{"compound": "CsMnTe2", "space_group": "I-4m2", "method": "r2SCAN", "Fermi velocity (RMS average) [10⁵ m/s]": 3.79, "difference in squared plasma frequency (majority spin minus minority spin) [eV²]": 3.8}
{"compound": "NaSbO₂ (sodium antimonite)", "space_group": "P2₁/m", "method": "HSE06+D3", "calculated energy band gap [eV]": 2.84}
{"compound": "CaB₂O₃F₂", "space_group": "C2", "method": "r2SCAN", "mean atomic volume [Å³ per atom]": 9.5}
{"compound": "AcCrS3", "space_group": "R-3c", "method": "r2SCAN+rVV10", "maximum atomic magnetic moment μ_max [μ_B]": 2.71, "magnetic polarization J [T]": 0.00, "E(lowest non-FM order) − E(FM) [meV per magnetic atom]": -30}